Calculated properties

compound  case  functional  remark  Ni–H bond length [Å]  distance from Ni to its nearest bonded Si neighbour [Å]  maximum Ni–Si bond length [Å]  substrate–adsorbate bond distance d(Ni–Si) [Å]
clean NiSi(010) surface (indexed in Pnma with b as the shortest axis)  surface Ni atom (bonded to H and 4 Si, and to Si of the adsorbate; 0.1 Å above the adsorbate-free surface's top heavy atom) beside reacted SiH2 (split into SiH (on Ni and Si) and H (on Ni)), coverage 0.89 × 10¹⁴ cm⁻²  r²SCAN+rVV10  the thin slab distorts; the surface is metastable, as it has a lower form; other products may be lower  1.66  2.27  2.44  2.28